Calculated properties

formula, symmetry, case, method, result
Au6CdZrSe6, R3, at 2 GPa, PBEsol, a-axis lattice constant 7.376 Å; mass density 10.07 g/cm3; mean NN distance 2.558 Å; shortest center-to-vertex distance in the Zr coordination polyhedron 2.656 Å; volumetric strain -9.698 %
Cd2ZnS2Se, Imm2, -2.4% biaxial strain in the (010) plane, PBE, a-axis lattice constant 4.013 Å; lattice parameter b 4.238 Å; cell length c 17.30 Å; mass density 4.890 g/cm3; mean NN distance 2.474 Å; shortest center-to-vertex distance in the Se coordination polyhedron 2.484 Å
HfSn3S7Se, Pm, -1% uniaxial strain along [100], PBE+D3(BJ), a-axis lattice constant 6.320 Å; lattice parameter b 3.666 Å; cell length c 11.75 Å; mass density 5.111 g/cm3; mean NN distance 2.567 Å; shortest center-to-vertex distance in the S coordination polyhedron 2.506 Å
HgZnPI, Pmm2, +2% biaxial strain in the (001) plane, PBEsol, a-axis lattice constant 4.193 Å; lattice parameter b 4.516 Å; cell length c 6.032 Å; mass density 6.162 g/cm3; mean NN distance 2.482 Å; shortest center-to-vertex distance in the Zn coordination polyhedron 2.338 Å
PtNi7Ge7Si, Cm, -1.6% biaxial strain in the (001) plane, PBEsol, a-axis lattice constant 11.35 Å; lattice parameter b 6.798 Å; cell length c 5.459 Å; mass density 9.011 g/cm3; mean NN distance 2.326 Å; shortest center-to-vertex distance in the Ge coordination polyhedron 2.310 Å
Co2PtNiGe8, C2/m, +0.8% biaxial strain in the (001) plane, r²SCAN, a-axis lattice constant 13.53 Å; lattice parameter b 4.068 Å; cell length c 6.944 Å; mass density 8.403 g/cm3; mean NN distance 2.436 Å; shortest center-to-vertex distance in the Pt coordination polyhedron 2.562 Å
KCo4BiO7, Cmc21, -, PBE+U, a-axis lattice constant 6.337 Å; lattice parameter b 10.98 Å; cell length c 10.34 Å
Rb4MnGe2O7, P-1, -, PBE+U, a-axis lattice constant 6.606 Å; lattice parameter b 7.187 Å; cell length c 7.384 Å